Computed values

clean Ru(0001), HfI4 adsorbed on a full inhibitor layer of aniline (bound by aniline → C6H6N* + ½ H2; 1.9 per nm²), 1.57 nm² cell by optB88-vdW//r²SCAN+rVV10 (remark: not checked against measurements) -> molecular ΔE$_{ads}$ (negative for binding) -1.80 eV
hydroxylated monoclinic ZrO2(-111), with 4.5 bridging OH per nm², reaction C4H9O2* + H2 → C4H10O2 + H* at a full inhibitor layer of butanal (bound by butanal + H* → C4H9O*; 3.0 per nm²), 1.33 nm² cell, gas at 10 Pa by transition-state theory on HSE06-D3(BJ)//r²SCAN+rVV10 (remark: r2SCAN+rVV10 missed its lab check on layers' densities and losses; the reference surface relaxed to a lower form) -> Arrhenius activation energy for reaction from the adsorbed state (250 °C) 1.25 eV, lg(k/s⁻¹) for the reaction starting from the adsorbed state, 250 °C -1.2, base-10 logarithm of the reverse rate coefficient in s⁻¹ at 250 °C 11.2, k$_B$ T² d ln k$_{des}$/dT for the gaseous product at 250 °C 1.53 eV, log10 of the rate coefficient for desorption of the gaseous product in s⁻¹ at 250 °C 3.6, lg of the reactive collision probability at the surface at 250 °C -21.9
0.5 ML O(3-fold hollow)/Mo(110)-(2×1), C atom (bonded to 3 H and C) of intact adsorbed BuOH, coverage 0.89 per nm² by r²SCAN ΔSCF on r²SCAN+rVV10 geometries (remark: not checked against measurements) -> initial-state part of the C 1s shift (relative to C bonded to 3 H and C in gaseous BuOH, after adding the adsorbate-free surface's work function) 0.95 eV
HfCp(NMe2)3 adsorbed on Si(100)-(2×1), with one OH and one H on each dimer, and every OH on the same side of the row, coverage 0.85 per nm², intact by r²SCAN+rVV10 -> total Bader charge summed over the adsorbate atoms, net of nuclear charge 0.10 e, adsorbate-induced shift of the vacuum level -0.78 eV
H_i in amorphous InGaZnO$_4$ with a low mass density of 5.24 g/cm³, mean over samples by DD-PBE0 (remark: a learned potential made the glass; not checked against measurements; some of its traps are shallow in r2SCAN, and may ionise in a larger cell) -> depth of the thermodynamic transition level ε(+1/-1) below the CBM, using the most stable site for each charge 0.21 eV
α-cristobalite SiO$_2$(101) surface with a single-silanol density of 4.9 nm⁻², reaction Ge-O-H* + Hf(NMe2)4 → Ge-O-Hf(NMe2)3* + HNMe2 (next cycle's ligand exchange; following O-H* + GeCl4 → O-GeCl3* + HCl and then O-GeCl3* + H2O → O-GeCl2(OH)* + HCl and then O-GeCl2(OH)* + H2O → O-GeCl(OH)2* + HCl and then O-GeCl(OH)2* + H2O → O-Ge(OH)3* + HCl; the grafted Ge is bonded to one O of the surface), 1.63 nm² cell by transition-state theory on HSE06-D3(BJ)//r²SCAN+rVV10 (remark: r2SCAN+rVV10 missed its lab check on barriers; a barrierless path may exist; a lower path may exist) -> log10[k(100 °C)/s⁻¹], starting from the adsorbed state 10.5, log10[k(200 °C)/s⁻¹], starting from the adsorbed state 11.1, log10[k(300 °C)/s⁻¹], starting from the adsorbed state 11.5, log10[k(400 °C)/s⁻¹], starting from the adsorbed state 11.8
wurtzite InN, Ga$_\text{In}$, neutral, 1e20 defects/cm³, averaged over directions by HSE06 (partly with r²SCAN force constants) + T-matrix and Boltzmann transport (remark: the same calculation in r2SCAN missed its lab check) -> drop in κ$_{lat}$ at T = 300 K 36 %, additional thermal resistivity at 300 K 4.3 m K/kW
polar orthorhombic (Pca21) Hf0.5Zr0.5O2 with N on 3.12% of the anion sites and compensating vacancies on 1.56% of the O sites, stress-free, one quasi-random Hf16Zr16O61N2 cell by HSE06 (remark: not checked against measurements) -> calculated bandgap energy (counting any defect levels) 4.72 eV
clean AlAs(110), band of the C-C stretch of CH3 bonded to C (mixed with the rock of CH3 bonded to C; one mode per cell) at the reacting site after the step AsH2C(CH3)3(g) → AsHC(CH3)3* + H* (at two bonded surface atoms (bare Al and bare As)), 1.4 nm² cell by r²SCAN+rVV10 (remark: the product may have lower forms) -> ⟨d⟩ of the stretching bonds 1.524 angstrom, Cartesian IFC between the bonded atoms in the bond direction 17.4 eV/Å², contribution of the assigned motion to the band 60 %
4H-SiC, Pb$_\text{Si}$, 4H polytype, hexagonal (h) Si site, neutral, 1e20 defects/cm³ by PBEsol (partly with r²SCAN force constants) + T-matrix and Boltzmann transport (remark: the same calculation in r2SCAN missed its lab check; from a small supercell, whose images affect the defect strongly) -> ⟨τ$_{ph}$-def⁻¹⟩ at 2 THz (mass difference only) 6.1 ns⁻¹, ⟨τ$_{ph}$-def⁻¹⟩ at 3 THz (mass difference only) 100 ns⁻¹, ⟨τ$_{ph}$-def⁻¹⟩ at 4 THz (mass difference only) 810 ns⁻¹, ⟨τ$_{ph}$-def⁻¹⟩ at 6 THz (mass difference only) 100 ns⁻¹, ⟨τ$_{ph}$-def⁻¹⟩ at 8 THz (mass difference only) 59 ns⁻¹, ⟨τ$_{ph}$-def⁻¹⟩ at 12 THz (mass difference only) 68 ns⁻¹
initially bare AlN(10-10) surface at HCl coverage of 2.2 nm⁻², 0.93 nm² cell by r²SCAN+rVV10 -> broken backbonds per supercell 0.0
Cu [Fm-3m, No. 225], Mn impurity on the (100) surface, unreconstructed, with the step along [011], on the vicinal (9 -1 1) surface with terraces 11.4 Å wide, one Mn per 7.6 Å of step, with Mn in place of a top-layer Cu atom at the step's foot by PBEsol -> Δz above the unrelaxed step-edge atoms -1.63 angstrom, lateral distance from the unrelaxed step edge (positive towards the lower terrace) 1.35 angstrom, closest Mn-Cu contact 2.51 angstrom
a-Si$_3$N$_4$ with 4.3 NH$_2$/nm² and 4.3 NH/nm², reaction N-H* + Ru(EtCp)2 → N-Ru(EtCp)* + EtCpH (Ru(EtCp)2 = bis(ethylcyclopentadienyl)ruthenium) at a full inhibitor layer of pivalic acid (bound by tBuCOOH + NH2* → C5H9O2* + NH3; 3.4 per nm²), less one molecule per cell,, 1.16 nm² cell, gas at 10 Pa by transition-state theory on rev-vdW-DF2//r²SCAN+rVV10 (remark: not checked against measurements; a higher saddle may lie on the way; its edge-sharing tetrahedra may be unusually reactive; one patch of a glass that a learned potential made; the slab has a lower form; with estimated vibrations) -> Arrhenius activation energy for reaction from the adsorbed state (250 °C) 4.06 eV, lg(k/s⁻¹) for the reaction starting from the adsorbed state, 250 °C -26.1, base-10 logarithm of the reverse rate coefficient in s⁻¹ at 250 °C 8.9, lg of the reactive collision probability at the surface at 250 °C -38.4
amorphous SiCN:H with a hydrogen content of 39 at.% (simulation cell Si$_{36}$N$_{22}$C$_{28}$H$_{54}$), reaction Si-N + HBr → Si-Br + H-N of one molecule with one Si-N bond, at one 1.77 Å bond picked as typical, with the attacked Si bonded to 1 N and 3 C, and the leaving N to 3 Si at angles of 113° and 119° to the bond by PBE0-D3(BJ) on r²SCAN+rVV10 geometries (remark: barely checked against measurements; the glass is a bond-switching model; probably about 0.2 eV too low, to judge by coupled cluster on molecules; the highest of 2 saddles; the molecule is no longer intact at the start) -> transition-state energy above the molecule's lowest state beside the bond 1.58 eV
rock-salt MgO, B$_\text{Mg}$, charge +1 by r2SCAN (remark: such values missed their lab check, which had only other elements; the frozen core may make Mg's shifts 10 to 20% too large) -> initial-state Mg 2p BE shift vs. the perfect crystal (avg. of 3 atoms, 2.4 Å from defect center) 0.79 eV, initial-state Mg 2p BE shift vs. the perfect crystal (avg. of 5 atoms, 3.1 Å from defect center) 0.42 eV, initial-state Mg 2p BE shift vs. the perfect crystal (avg. of 2 atoms, 3.9 Å from defect center) 0.72 eV
the Σ17 (410)[001] symmetric tilt grain boundary in diamond-cubic Ge by HSE06 (remark: from thin grains and few k-points, so it can be tenths of an eV off) -> calculated Eg 0.87 eV, highest occupied level relative to the bulk valence band maximum -0.28 eV, lowest unoccupied level minus the bulk CBM -0.12 eV